[DFT-PBEsol] Fe3CoNi3 (Imm2), (100) surface, 6.2 Å film: average distance from each atom to its closest neighbor = 2.383 Å, z_max − z_min of the slab's atomic positions = 4.857 Å, shortest interatomic contact = 2.316 Å
[vdW-DF-cx] NbWS2Se2 (P3m1) (remark: doubtful): density of states within about 0.4 eV of the Fermi energy = 0.389 states/eV per atom
[PBE+D3(BJ)] InGa3Se3S (P3m1), Cd substituting for In, under +2% of biaxial strain in the (0001) plane (on the ordered crystal's own axes), 1 in 4: ΔE_sub = 0.90 eV
[PBEsol0] W4S3O5, neutral vacant oxygen site (site 4 of 4) in a sheet, supercell size: 36 atoms (remark: doubtful): E_vac − E_CBM = 3.79 eV
[DFT-PBEsol] hexagonal Laves phase CaMg2: E_form = -0.11 eV atom⁻¹; vs experiment: formation enthalpy = -0.136 eV/atom
[DFT (r2SCAN)] K3Mg2CdF9 (P-3m1): E_form = -3.30 eV atom⁻¹
[DFT (LDA)] NbAlN2 (P-3m1), (11-20) surface, 5.8 Å film: E_vac − EF = 3.92 eV
[DFT-PBEsol] Cs3RbBr2I2 (R-3m), Se substituting for I, 1 in 8: length of lattice vector a = 5.127 Å, unit-cell edge length c = 51.25 Å, mean distance between the dopant and its 6 nearest neighbours = 3.688 Å, relative change in mean atomic volume = -0.929 %
[PBE+D3(BJ)] ordered W0.5Mo0.5PCl (P3m1), neutral vacant phosphorus site (next to 3 Mo), supercell size: 24 atoms: average outward movement of the atoms coordinating the defect site = -0.006 Å, greatest distance moved by any host atom = 0.116 Å
[DFT (r2SCAN)] ordered MgBr1.5Cl0.5, isolated sheet: E_vac − E_CBM = 2.77 eV
[DFT-PBEsol] HfZrTi2O8 (Cm), neutral O vacancy (site 1 of 8), 36-atom cell, from the pure elements: defect formation enthalpy ΔHf = 5.36 eV
[DFT-PBEsol] In6P3SbAs2 (P31m), oxygen-for-phosphorus substitution, 1 of 9 replaced (remark: doubtful): ΔE_sub = -0.83 eV
[DFT (LDA)] Ag3Ge(11-20) slab (P-6m2), 7.2 Å thick film: specific surface energy = 1.11 J/m²
[DFT (r2SCAN)] Mg2Si (Fm-3m): length of lattice vector a = 6.328 Å, ρ = 2.010 g cm⁻³, average distance from each atom to its closest neighbor = 2.740 Å, shortest interatomic contact = 2.740 Å; vs experiment: a = 6.351 Å, density = 1.94 g/cm³ (cubic, 298 K)
[DFT-PBEsol] Ti3SiO8 (Immm): E_form = -3.02 eV atom⁻¹
[DFT (r2SCAN)] Cd2SeTe (P3m1), (11-20) surface, 8.9 Å film: calculated electronic band gap = 1.97 eV
[DFT-PBEsol] cubic antiperovskite Ca3NSb: calculated maximum bandgap in the neighbourhood of the Fermi energy = 0.315 eV, calculated E_gap (HOMO-LUMO) = 0.315 eV
[MACE-MPA-0 (machine-learned potential)] SnSi2Ge3 (P3m1), neutral vacant germanium site (next to 1 Si and 3 Sn), 24-atom cell, chemical potentials of the pure elements: defect formation enthalpy ΔHf = 0.69 eV
[PET-OMat-S+D3(BJ) (machine-learned potential)] ordered Ge0.5Si0.5C (P-6m2), bismuth-for-germanium substitution, 1 of 9 replaced (remark: doubtful: it relaxed to a cell whose proportions differ from the given one's by over 8%): ΔE_sub = 3.40 eV
[rev-vdW-DF2] BN (boron nitride) (P-6m2), isolated sheet, 1 ML: E_vac − E_CBM = 1.68 eV; vs experiment: BN (cubic, F-43m): electron affinity = -0.3 eV
[DFT-PBE] low quartz (silica), (0001) face, 9.1 Å thick film: E_vac − E_CBM = 4.57 eV; vs experiment: SiO2 (amorphous): electron affinity = 0.9 eV (300 K, approximate)
[DFT-PBEsol] Co2NiSi6 (I4/mmm) (remark: doubtful: it includes the strain energy of another functional's geometry): E_form = -0.50 eV atom⁻¹
[DFT (r2SCAN)] InAl2AsBi2 (Cm): V/N = 30.6 Å^3/atom
[DFT (r2SCAN)] MnS (manganese(II) sulfide) (R-3m), neutral vacant sulfur site, Mn-rich environment, 28 atoms per supercell (remark: doubtful: it includes the strain energy of another functional's geometry): defect formation enthalpy ΔHf = 1.63 eV
[PBE+D3(BJ)] ZrSSe (P3m1), iodine-for-selenium substitution, 1 of 9 replaced: ΔE_sub = -0.04 eV
[DFT-PBE] ε-dititanium nitride(001) slab (P4_2/mnm), 4.6 Å thick film: specific surface energy = 2.59 J/m²
[DFT-PBE] TaCr2 (P6_3/mmc): density of states within about 0.4 eV of the Fermi energy = 0.963 states/eV per atom
[DFT-PBEsol] CsHF2 (cesium hydrogen difluoride), (100)-oriented film, roughly 9 angstroms thick, using the ordered phase's crystallographic axes, outermost fluorine atoms replaced by bromine: E_vac − E_CBM = 2.27 eV
[DFT (LDA)] CdHgZnS3 (Imm2): length of lattice vector a = 3.958 Å, lattice constant b = 3.965 Å, unit-cell edge length c = 17.10 Å, ρ = 5.874 g cm⁻³, average distance from each atom to its closest neighbor = 2.410 Å, shortest interatomic contact = 2.324 Å
[r2SCAN+D3(BJ)] SnPt2S6 (P-31m), isolated sheet, 2-layer stack: cleaving energy = 0.33 J/m²
[PBE+D3(BJ)] Sb2Se3 (antimony triselenide) (Pnma), isolated sheet, 2-layer stack: average distance from each atom to its closest neighbor = 2.675 Å, height difference Δz between the highest and lowest atoms = 11.22 Å, average interlayer distance d = 5.961 Å
[DFT (r2SCAN)] Nb2Cr2CN (P4mm): length of lattice vector a = 3.046 Å, unit-cell edge length c = 7.298 Å, ρ = 7.743 g cm⁻³, average distance from each atom to its closest neighbor = 2.070 Å, shortest interatomic contact = 2.008 Å